bare rutile SnO2(110), ordered monolayer of the phosphonic acid C18H39O3P (R-PO(OH)2 → RPO3H* + H*, R = octadecyl, H* on a surface anion) by r2SCAN+rVV10 on rev-vdW-DF2 geometries (remark: not checked against measurements; sensitive to the slab's thickness; a small difference, which magnifies errors; at one density or more, a proton has passed between the heads, so the equation gives their average form; at one density or more, protons moved, so the layer isn't quite the equation's product) => grafting energy per additional molecule between grafting densities of 2.33 and 3.11 nm⁻² (negative = favourable) -3.6 eV
amorphous SiO$_2$ with 4.1 Si-CH$_3$ groups/nm², surface Si atom (bonded to 3 O, and to O of the adsorbate; 1.5 Å below the adsorbate-free surface's top heavy atom) beside reacted O2 (turned into CH3O2 (with CH3 from the slab, on Si)), adsorbate coverage of 0.69 per nm² by PBEsol ΔSCF on r2SCAN+rVV10 geometries (remark: its lab check passed, but had no case like this; one small patch, and a learned potential made the glass; other products may be lower) => Si 2p3/2 BE (vs. E$_{vac}$ of the adsorbate-free surface, one-point calibration to experiment) 107.82 eV, Si 2p3/2 relative binding energy (substrate line set to zero) -0.02 eV
amorphous In-Ga-Zn oxide (In:Ga:Zn = 1:4:1), In atom (bonded to 5 O at 2.03 to 2.35 Å), defect-free, quenched sample 2 by HSE06 on r2SCAN geometries (remark: such values missed their lab check, which had only other elements; a learned potential made the glass) => C_Q(¹¹⁵In) -316 MHz
H at the Σ3 (111) symmetric tilt boundary about [1-10] in bcc Mo, interstitial solute, areal density 1.45 nm⁻² by r2SCAN meta-GGA => minimum H–Mo separation 2.02 Å, H solute Bader net charge -0.45 e, extra boundary-normal displacement of the grains compared with the clean boundary (positive = expansion) 0.04 Å